Computed values

1. orthorhombic Br3Cs4Cu (Cmmm, orthorhombic): PET-MAD-S 1.6+D3(BJ) (machine-learned potential) formation energy from the elements -1.5 eV per atom